First-principles data

When gaseous InH (name: indium monohydride) is calculated with ωB97M-V//ωB97X-D3(BJ), the In 5p share of the orbital emptied by vertical ionization is 36 %, the H 1s share of the orbital emptied by vertical ionization is 34 %, the In 5s share of the orbital emptied by vertical ionization is 26 %, the share of the orbital emptied by vertical ionization that lies outside the free atoms' occupied shells is 4 % and the root-mean-square radius of the orbital emptied by vertical ionization is 1.9 Å.
When gaseous InH(OtBu) (name: (tert-butoxo)hydridoindium) is calculated with ωB97M-V//ωB97X-D3(BJ), the In 5p share of the orbital emptied by vertical ionization is 30 %, the In 5s share of the orbital emptied by vertical ionization is 30 %, the H 1s share of the orbital emptied by vertical ionization is 15 %, the O 2p share of the orbital emptied by vertical ionization is 14 %, the share of the orbital emptied by vertical ionization that lies outside the free atoms' occupied shells is 7 % and the root-mean-square radius of the orbital emptied by vertical ionization is 2.0 Å.